DFT results

Within HSE06, Si dangling bond back-bonded to two Si and one O near the SiO2/Si(001) interface (1.2 Å into the Si from interface 1, total charge 0, reaction: Si• + H2O → Si-OH + H) (remark: one path at one site in one model; the released atom ends up bonded, not free; an end point may not be fully relaxed; not checked against measurements) is found to have an energy of the final state with respect to the neutral dangling bond plus free H2O of -0.77 eV.
Within r²SCAN, the tetragonal (P42/nmc) phase of Hf0.5Zr0.5O2 doped with Ga on 6.25% of cation sites, with 1.56% of the O sites vacant for charge compensation (epitaxially strained to the (111) plane of the polar phase at +2% biaxial strain, in its own lowest-energy orientation, single Hf15Zr15Ga2O63 SQS) (remark: the same calculation in r2SCAN+rVV10 missed its lab check; the tetragonal cell is distorted, and is tetragonal only on average) is found to have an average clamped static dielectric constant of 46.6, a zero-frequency out-of-plane permittivity, strain-clamped, with the fourfold axis roughly 55° from the film normal of 40.7, a lowest principal static dielectric constant at constant strain of 18.4, an intermediate principal value of the clamped static dielectric tensor of 43.1 and a highest principal static relative permittivity at constant strain of 78.2.
Within r²SCAN+rVV10//rev-vdW-DF2, the reaction SiHN(CH3)2* → SiN(CH3)2* + H* on Si-terminated TaSi2(10-12) (remark: not checked against measurements) is found to have a ΔE_r (each adsorbed species calculated separately) of -0.15 eV.
An O atom (bonded to 1 In and 3 Ga at 1.90 to 2.26 Å) in amorphous oxide of In and Ga in the atomic ratio 1:1 (quenched structure 1, no defects) was studied in HSE06 on r²SCAN geometries (remark: such values missed their lab check; a learned potential made the glass), where its NQCC C_Q for ¹⁷O equals -3.62 MHz.
Within r²SCAN, an O atom (bonded to 1 In and 2 Ga; 2.65 Å from the defect) at an O vacancy holding one H (charge +1; as H on metal; the missing O was bonded to 2 Ga and 1 Zn; nearest metals Ga at 1.7 Å, Ga at 1.9 Å, Zn at 2.3 Å, Ga at 3.6 Å and In at 3.8 Å) in amorphous InGaZnO4 of low density (4.75 g/cm³) (remark: such values missed their lab check; a learned potential made the glass) is found to have a NQCC C_Q for ¹⁷O of 4.90 MHz and a quadrupole asymmetry parameter η of 0.77.
Ag on Si's site in alpha-Si3N4 (space group P31c) (on the 6c site with 4 N neighbours at a mean 1.74 Å) was studied in r²SCAN with HSE06 band edges (remark: less sure for a partly filled d or f shell; an unsure finite-size correction; the host's gap may be too narrow), where its charge-state transition level (2-/3-) referenced to the VBM equals 3.67 eV and its charge-state transition level (2-/3-) under the CBM equals 2.46 eV.
Within transition-state theory on rev-vdW-DF2//r²SCAN+rVV10, the reaction Mo(MeCp)(CO)2(NO) → Mo(MeCp)(CO)(NO)* + CO (Mo(MeCp)(CO)2(NO) = dicarbonyl(methylcyclopentadienyl)(nitrosyl)molybdenum) at a full inhibitor layer of (dimethylamino)trimethylsilane (bound by SiMe3(NMe2) + H* → SiC3H9* + C2H7N; 2.7 per nm²), less one molecule per cell, on amorphous Al2O3 surface with an OH density of 7.2 nm⁻² (surface cell area 1.11 nm², p = 10 Pa) (remark: not checked against measurements; from a constrained structure, not a true saddle; one patch of a glass that a learned potential made; the slab has a lower form; the true top may be higher; with estimated vibrations) is found to have a lg(r_net / s⁻¹) per site, competing pathways excluded, T = 150 °C of -5.0, a lg(r_net / s⁻¹) per site, competing pathways excluded, T = 250 °C of -4.6 and a lg(r_net / s⁻¹) per site, competing pathways excluded, T = 350 °C of -4.2.
The reaction MoOF4 → MoOF3* + F* on OH-terminated disordered RuO2 layer on Ru(0001) at 3.8 OH/nm², modelling native ruthenium oxide (cell footprint 1.57 nm²) was studied in RPBE//r²SCAN+rVV10 (remark: r2SCAN+rVV10 missed its lab check on barriers; a structure isn't fully relaxed; its electronic state is in doubt; one patch of a glass that a learned potential made), where its ΔE_TS (vs. separated reactants) equals 0.62 eV.
Within PBEsol, Ge on C's site in 4H-SiC (space group P63mc) (4H polytype, hexagonal (h) C site, charge +2, 2 unpaired electrons) (remark: its small supercell probably lowers the symmetry; rough, as its electronic state depends on the k-points) is found to have a nearest-neighbor Ge–Si distance of 2.21 Å, a separation of germanium from its 2nd nearest neighbouring silicon atom of 2.23 Å, a separation between germanium and its 3rd closest neighbouring silicon atom of 2.24 Å and a distance between Ge and its 4th closest Si neighbour of 2.24 Å.
Within LDA, Ba-doped polar orthorhombic ZrO2 (Pca2₁) with Ba on 3.12% of cation sites and charge-compensating vacancies on 1.56% of O sites (zero stress, single Zr31BaO63 SQS, single domain, axis 1 ∥ long axis, axis 3 ∥ P (fluorite reference)) (remark: not checked against measurements) is found to have an elastic constant C11 of 380 GPa, an elastic constant C22 of 354 GPa, an elastic constant C33 of 349 GPa, an elastic constant C23 of 119 GPa, an elastic constant C13 of 121 GPa and an elastic constant C12 of 152 GPa.
W on Zr's site in ZrO2 (space group Pca21) was studied in HSE06, where its shortest W–O bond length, q = -1 equals 2.07 Å, its magnitude of the W displacement from its lattice site for defect charge -1 equals 0.32 Å, its shortest W–O bond length, q = -3 equals 2.01 Å, its magnitude of the W displacement from its lattice site for defect charge -3 equals 0.73 Å, its shortest W–O bond length, q = -4 equals 2.03 Å and its magnitude of the W displacement from its lattice site for defect charge -4 equals 0.88 Å.
Within a collision-limit estimate on CCSD(T)//PBE0-D3(BJ), the gas-phase reaction RhCp(C2H4)2 → RhCp(C2H4) + C2H4 (remark: not checked against measurements) is found to have a log10 of an upper bound on the high-pressure rate constant in s⁻¹ at 200 °C of -0.9, a log10 of an upper bound on the high-pressure rate constant in s⁻¹ at 300 °C of 2.4 and a log10 of an upper bound on the high-pressure rate constant in s⁻¹ at 400 °C of 4.7.